Simulation summary

1. B-Nb2O5, Ti_Nb: DD-RSH-CAM (remark: less sure for a partly filled d or f shell; this method missed its lab check) charge-state transition level (3+/2+) referenced to the VBM 1.40 eV, charge-state transition level (3+/2+) under the CBM 3.57 eV, charge-state transition level (2+/-) referenced to the VBM 1.93 eV, charge-state transition level (2+/-) under the CBM 3.04 eV
2. Ru(0001)-(2×2) with 0.25 ML of O in hcp sites, surface Ru atom (bonded to 9 Ru, and to N of the adsorbate; 1.2 Å below the adsorbate-free surface's top heavy atom) beside intact adsorbed benzotriazole, at a coverage of 0.99/nm²: r2SCAN ΔSCF on r2SCAN+rVV10 geometries (remark: its lab check passed, but had no case like this) Fermi-referenced Ru 3d5/2 XPS binding energy calibrated to a single measured peak 279.72 eV, Ru 3d5/2 CLS relative to the substrate component -0.27 eV, initial-state part of BE(Ru 3d5/2) − BE(substrate Ru 3d5/2) -0.28 eV, core-hole screening contribution to the Ru 3d5/2 BE shift relative to the substrate signal 0.01 eV
3. amorphous HfO2 on amorphous SiO2, O atom (bonded to 2 Si at 1.62 to 1.69 Å and 1 Hf at 2.40 Å; 2.5 Å from the defect's centre; 0.8 Å into the amorphous SiO2 from the interface) at an O vacancy with added F (charge +1; 0.1 Å into the amorphous HfO2 from the interface) in a stack: r2SCAN ΔSCF on HSE06 geometries (remark: atoms' shifts narrowly missed their lab check; one small model of the interface; includes this model's interface dipole) O 1s chemical shift from the average binding energy in the bulk-like region of the amorphous HfO2 in the absence of the defect 3.05 eV
4. gas-phase dissociative ionization e⁻ + SeH(SiMe3) → Se(SiMe3) + H⁺ + 2 e⁻: B2GP-PLYP-D3(BJ)//ωB97X-D3(BJ) (remark: not checked against measurements) thermodynamic threshold (T = 0 K) 16.77 eV
5. surface reaction SiHF_ads → SiF_ads + H_ads on Ti5Si3(0001), Si/Ti termination: rev-vdW-DF2 (remark: the program warned about an electronic state; the barrier may be too low, as DFT didn't follow the whole path) breaking Si-H bond distance at the TS 2.24 Å, abs(ν_imag) at the TS, rigid slab 61 cm-1, net Bader charge of the adsorbate at the transition state -1.27 e, E_ZPE(TS) − E_ZPE(IS) -0.04 eV
6. native oxide of molybdenum, modeled as amorphous MoO3 with 4.1 OH per nm², tricarbonyl(1,3-cyclohexadiene)ruthenium adsorbed, cell footprint 1.46 nm², gas pressure set to 10 Pa: transition-state theory on optB88-vdW//r2SCAN+rVV10 (remark: not checked against measurements; an electron probably moves on adsorption; one patch of a glass that a learned potential made) log₁₀ of the equilibrium fractional surface coverage of the undissociated molecule at 250 °C, reactions excluded -3.3
7. w-AlN, Ti_Al–C_N pair, lowest-energy configuration for each charge state: HSE06 (remark: not checked against measurements) ΔV_rel (q = +1, EF = EV) 5.8 Å³, relaxation volume of the defect with charge +1, electron chemical potential at the CBM 12.7 Å³, strain derivative of the defect formation energy, dE_f/dε, for biaxial tension in the (001) plane, q = +1, EF at the VBM -112 meV/%, ∂E_form/∂ε for [100] uniaxial loading with free lateral relaxation, tensile strain positive, charge +1, Fermi energy at the VBM -40 meV/%
8. freestanding (110)-oriented monoclinic Hf0.5Zr0.5O2 (P21/c) thin film with a thickness of 3 cation layers, alternating Hf and Zr planes, bare surfaces: r2SCAN+rVV10 (remark: not checked against measurements) energy of the parent bulk crystal relative to the bulk monoclinic (P21/c) phase 0.4 meV per cation
9. surface reaction HCO* → CH* + O* on the Si-terminated PtSi(011) surface (axes b < a < c): harmonic transition-state theory on rev-vdW-DF2 (remark: this method missed its lab check on barriers) 200 °C forward rate constant, log10(k/s⁻¹) 0.4, 300 °C forward rate constant, log10(k/s⁻¹) 2.7, 400 °C forward rate constant, log10(k/s⁻¹) 4.3
10. Mo atom dissolved interstitially in amorphous WSi2, largest interstitial voids as initial sites, relaxed, arithmetic mean over sites: PBEsol on r2SCAN geometries (remark: the same calculation in r2SCAN missed its lab check; a learned potential made the glass; single hops understate the barrier to diffusion) lowest single-hop migration barrier 1.23 eV, solution energy at the easiest hop's saddle against bulk Mo 0.76 eV
11. wurtzite BeO (P63mc), interstitial H, charge +1, C3v symmetry, local vibrational mode: the only one, mainly a stretch of O-H: r2SCAN proportion of the vibrational mode's kinetic energy localised on the hydrogen of the defect 0.95, mode kinetic energy fraction on O at 0.96 Å from the defect's H 0.05, angle of the mode eigenvector to the crystallographic c axis at the defect's hydrogen atom 0 degrees
12. orthorhombic HfO2 (Pca21, No. 29) with 6.25% of its cations replaced by Al, one (001) cation plane being filled before the adjacent one is started, and 1.56% of its O sites left vacant to balance the charge, tetragonal-phase-mediated homogeneous ferroelectric switching, Hf30Al2O63 supercell, zero external stress: r2SCAN+rVV10 (remark: the tetragonal structure is distorted) transition-state volume per cation 33.14 Å³, theoretical VBM–CBM gap (at the transition state) 4.6 eV
13. Si(100)-(2×1):H with one H per dimer atom, tricarbonyl(cycloheptatriene)molybdenum adsorbed, 1.18 nm² surface unit cell: transition-state theory on ωB97M-V//r2SCAN+rVV10 (remark: not checked against measurements) log10 of the rate coefficient for molecular desorption in s⁻¹ at 150 °C 11.1, log10 of the rate coefficient for molecular desorption in s⁻¹ at 250 °C 12.4
14. C2H2* → CHC* + H* on Mo(110) precovered with 10.7 O/nm², 1.12 nm² surface supercell: harmonic transition-state theory on rev-vdW-DF2 (remark: this method missed its lab check on clean surfaces' barriers; the layer rearranges into a lower form than its reference; the layer has a lower arrangement that the search missed; the layer rearranges into a higher form than its reference, and a lower one may exist) log10 of the reverse rate constant in s⁻¹ at 300 °C, per site at unit coverages 5.7
15. aqueous complexation reaction [Ga(H2O)6]³⁺ + C2F3O2⁻ = [Ga(C2F3O2)(H2O)5]²⁺ + H2O, ligand, in any protonation state: trifluoroacetate: DLPNO-CCSD(T)/CBS//B3LYP-D4 plus ωB97M-V/SMD solvation with no outer waters (remark: the same calculation in ωB97M-V/SMD missed its lab check; the method's mean absolute error on like measurements is 9.5 log units) log10 K_assoc at T = 25 °C 7.2
16. isolated neutral Y–Sn atom pair, lowest-energy state found, separate α and β spatial orbitals: scalar-relativistic PBE0 (remark: unlike r2SCAN's) Nα − Nβ at R = 2.6 Å 3
17. the reaction AlH(CH3)I* → AlHI* + CH3* on Al-terminated θ-CuAl2(001): harmonic transition-state theory on r2SCAN+rVV10//rev-vdW-DF2 (remark: the same calculation in rev-vdW-DF2 missed its lab check on barriers) 200 °C forward rate constant, log10(k/s⁻¹) 6.2, 300 °C forward rate constant, log10(k/s⁻¹) 7.2, 400 °C forward rate constant, log10(k/s⁻¹) 7.8, log10 of the reverse rate constant in s⁻¹ at 300 °C, per site at unit coverages 10.2, log10 of the reaction probability per incident gas molecule at 300 °C 0.0
18. β-Si3N4(0001) with NH2 and NH coverages of 6.0 and 6.0 nm⁻², etch step (*N)2(*NH)SiBr + HF(g) → (*N)2(*NH)SiF + HBr(g) (HF replacing Br), 1.50 nm² supercell: r2SCAN+rVV10 (remark: not checked against measurements) binding energy of the reactant to the surface (negative if bound) -0.76 eV, ΔE (separated reactants → separated products) -0.62 eV, ΔE (separated reactants → adsorbed products) -0.98 eV, energy required to desorb the volatile reaction product 0.36 eV
19. zinc blende Si0.5Ge0.5, C_i, an ordered alloy, charge +1, spin 1/2, about C2v symmetry, nucleus: Ge with 1 C at 1.88 Å and 2 Si at 2.33 Å, 1.88 Å from the atom with the most spin: DD-PBE0 on HSE06 geometries (remark: sensitive to the k-mesh; rough, as it's sensitive to the k-mesh; the isotropic part lacks core polarization) isotropic ⁷³Ge hyperfine constant 8.48 MHz, ⁷³Ge dipolar hyperfine constant T (A∥ = a_iso + 2T) 0.21 MHz
20. one additional H atom incorporated in an amorphous TaN matrix, one cell, deepest site, neighbors: Ta (1.90 Å), Ta (1.94 Å), Ta (1.98 Å), ZPE excluded: PBEsol on rescaled r2SCAN geometries (remark: not checked against measurements; a learned potential made the glass) energy of solution per solute atom at the most favorable site with respect to gas-phase H2 -0.43 eV
21. rutile TiO2 with 1 Ti replaced by Zr in a supercell of 8 formula units, +2% biaxially strained (110) film, Cm structure: HSE06 on r2SCAN+rVV10 geometries (remark: not checked against measurements; for one orientation of the dopants; its symmetry isn't settled) theoretical VBM–CBM gap 3.6 eV
22. pristine W(110), reaction HfCp(NMe2)3 → Hf(C5H5)(NMe2)2* + NMe2* (HfCp(NMe2)3 = (cyclopentadienyl)tris(dimethylamido)hafnium) at a full inhibitor layer of methanesulfonic acid (bound by MeSO3H → CH3SO3* + ½ H2; 6.1 per nm²), less one molecule per cell,, cell footprint 1.48 nm², gas pressure set to 10 Pa: transition-state theory on rev-vdW-DF2//r2SCAN+rVV10 (remark: not checked against measurements; a lower path may exist; from a constrained structure, not a true saddle; the final products' energy is unknown; the inhibitors move aside, over an unknown barrier; with estimated vibrations) log10 of net reaction events per site per second at 150 °C, disregarding competing reactions -73.2, log10 of net reaction events per site per second at 250 °C, disregarding competing reactions -60.6, log10 of net reaction events per site per second at 350 °C, disregarding competing reactions -52.0
23. gaseous Cu(OAc)2, name: bis(acetato)copper: r2SCAN-D4//ωB97X-D3(BJ) (remark: not checked against measurements) vertical ionization potential 8.82 eV, first adiabatic ionization energy 8.37 eV, VEA 0.82 eV
24. Pd_5 on clean tetragonal W2N(001) (β-Mo2N structure), most stable flat-lying geometry: PBEsol (remark: the surface is metastable, as it has a lower form) shortest Pd-Pd bond length in the cluster 2.82 Å, minimum distance to surface N atoms 2.15 Å, Bader charge transfer from the cluster to the support (positive when the cluster loses electrons) -2.11 e, ms of the cluster (Hirshfeld, net) 0.0 μ_B, binding energy of the cluster to the surface, relative to the free cluster in the same frozen geometry (positive if bound) 18.59 eV
25. gas-phase ion-pair formation e⁻ + SnHMe → SnMe⁺ + H⁻ + e⁻: B2GP-PLYP-D3(BJ)//ωB97X-D3(BJ) (remark: not checked against measurements) thermodynamic threshold (T = 0 K) 8.72 eV
26. monoclinic (P21/c) Hf0.5Zr0.5O2 with Pb on 6.25% of the cation sites and compensating vacancies on 3.12% of the O sites, stress-free, one quasi-random Hf15Zr15Pb2O62 cell: r2SCAN+rVV10 average clamped static dielectric constant 19.8, minimum principal value of the static relative permittivity tensor at fixed strain 16.7, intermediate principal value of the clamped static dielectric tensor 21.1, ε_max^S (static, largest principal value) 21.8
27. elementary step CHCHC* → CCHC* + H* on CN-covered Rh(111) with 2.0 preadsorbed CN per nm², 1.01 nm² surface supercell: RPBE//rev-vdW-DF2 forward barrier Ea,fwd, referenced to the adsorbed reactant 0.86 eV, reverse reaction barrier with respect to separately adsorbed products 0.48 eV, transition-state energy relative to that on the clean surface, both referenced to the gas phase 0.04 eV
28. TaP (I41md), suspended (001)-oriented film, 1.14 nm in thickness,, 8 atomic layers thick, inequivalent surfaces, Ta termination on top: r2SCAN (remark: this method missed its lab check on elements' work functions; magnetic here, unlike the bulk, perhaps spuriously) work function Φ averaged over both faces 4.73 eV
29. amorphous InGaZnO4 with 6.9×10¹⁴ OH/cm², reaction [C4H9S]* + Ru(EtCp)2 → EtCp* + [C4H9S]Ru(EtCp) (Ru(EtCp)2 = bis(ethylcyclopentadienyl)ruthenium) at a full inhibitor layer of butanethiol (bound by BuSH + OH* → C4H9S* + H2O; 5.2 per nm²), less one molecule per cell,, cell footprint 1.16 nm², gas pressure set to 10 Pa: transition-state theory on optB88-vdW//r2SCAN+rVV10 (remark: not checked against measurements; a lower path may exist; from a constrained structure, not a true saddle; one patch of a glass that a learned potential made; the slab has a lower form; with estimated vibrations) base-10 logarithm of the unimolecular rate constant from the adsorbed state in s⁻¹ at 250 °C -29.4
30. amorphous gallium zinc oxide (Ga:Zn = 1:2 in atomic ratio) with interstitial hydrogen, charge -1, hydroxyl O bonded to Ga at 1.94 Å and Zn at 2.10 and 2.12 Å, next O at 2.02 Å from H: r2SCAN (remark: a learned potential made the glass; this method's wavenumbers just missed their lab check) ν_O-H (harmonic) 3451 cm-1, length of the O–H bond 0.981 Å, Bader charge of H 0.61 e
31. gas-phase dissociative ionization e⁻ + EtCOOH → C2H5⁺ + HOCO + 2 e⁻, parent molecule: propionic acid: r2SCAN-D4//ωB97X-D3(BJ) thermodynamic threshold (T = 0 K) 11.98 eV
32. SiF2* → SiF* + F* on the Si-terminated TaSi2(10-12) surface: rev-vdW-DF2 (remark: not checked against measurements) energy change of the surface reaction, each species adsorbed on its own -0.14 eV